First-principles data

Within HSE12s+SOC, the (010) surface of In2AlSb3 in Cm (11.5 Å film) (remark: doubtful: it includes the strain energy of another functional's geometry) is found to have a γ_surf of 0.32 J/m2.
Within DFT (r2SCAN), the (100) face of NbTl2CsTe4 in I-42m (film thickness 12.3 Å) is found to have a γ_surf of 0.16 J/m2.
The (001) surface of Ag2Cu3Al in P2/m (13.1 Å film) was studied in DFT-PBEsol, where its γ_surf equals 1.28 J/m2.
The (110) face of ordered Ba0.5Ca1.5Ge in Pmc2_1 (film thickness 4.3 Å) was studied in hybrid DFT (HSE06), where its γ_surf equals 0.65 J/m2.
The (100) face of MoTi in Pmmn (film thickness 11.1 Å) was studied in hybrid DFT (HSE06) (remark: doubtful: it includes the strain energy of another functional's geometry), where its γ_surf equals 2.50 J/m2.
Within DFT (LDA), the (010) face of ordered Ga0.75Al0.25N in Cm (film thickness 6.3 Å) (remark: doubtful: it includes the strain energy of another functional's geometry) is found to have a γ_surf of 2.23 J/m2.
The (001) face of Al3GaW3Ge2 in C2 (film thickness 20.0 Å) was studied in PET-OMat-S (machine-learned potential), where its γ_surf equals 1.75 J/m2.
The (100) surface of Pt4Ag in I4/m (9.4 Å film) was studied in r²SCAN+rVV10, where its γ_surf equals 2.38 J/m2.
The (100) face of IrNb8 in I4/mmm (film thickness 19.4 Å) was studied in DFT-PBEsol, where its γ_surf equals 3.03 J/m2.
The (001) surface of BaScTe3 in C2/m (8.1 Å film) was studied in hybrid DFT (HSE06) (remark: doubtful: it includes the strain energy of another functional's geometry), where its γ_surf equals 0.39 J/m2.
Within DFT (r2SCAN), the (001) surface of UPt in Cmcm (7.9 Å film) (remark: doubtful: it includes the strain energy of another functional's geometry) is found to have a γ_surf of 1.23 J/m2.
The (100) surface of CuIn2AsTe2 in I-4m2 (6.5 Å film) was studied in GAM (remark: doubtful: it includes the strain energy of another functional's geometry), where its γ_surf equals 0.34 J/m2.